Computed values

| Compound | Case | Theory | Remark | Result |
|---|---|---|---|---|
| a-InGaZnO₄ | O atom (bonded to 1 In, 1 Ga and 2 Zn; 3.49 Å from the defect) at an O vacancy holding one H (charge -1; as H on metal; the missing O was bonded to 2 In and 1 Zn; nearest metals In at 2.0 Å, In at 2.1 Å, Zn at 2.4 Å, Ga at 2.8 Å and Ga at 2.9 Å) | LAK on r2SCAN geometries | such values missed their lab check; a learned potential made the glass; metals trap two of the electrons, and in HSE06 such forms are almost never as stable as charge +1 | ¹⁷O NMR quadrupolar coupling parameter C_Q 1.55 MHz |
| methylated amorphous SiO₂ as a model for SiOCH, with 2.8 Si–CH₃ nm⁻² and 1.4 OH nm⁻² | reaction O-H* + Ru(EtCp)2 → O-Ru(EtCp)* + EtCpH (Ru(EtCp)2 = bis(ethylcyclopentadienyl)ruthenium) at a full inhibitor layer of (dimethylamino)dimethyl(octyl)silane (bound by SiMe2(nOct)(NMe2) + H* → SiC10H23* + C2H7N; 0.7 per nm²), 1.45 nm² slab cell, gas phase at 10 Pa | transition-state theory on ωB97M-V//r2SCAN+rVV10 | not checked against measurements; one patch of a glass that a learned potential made; the slab may have a lower form; with estimated vibrations | Arrhenius parameter E_a for the rate constant from the adsorbed state at 250 °C 2.57 eV; log10 k_fwd (k_fwd in s⁻¹, adsorbed reactant) at 250 °C -11.5; log10(k_rev/s⁻¹) at 250 °C 6.6; Arrhenius desorption energy E_des of the gaseous product, T = 250 °C 1.47 eV; log10(k_des/s⁻¹) of the gaseous product at 250 °C 5.1; log10 γ (γ = reaction probability per collision) at 250 °C -24.5 |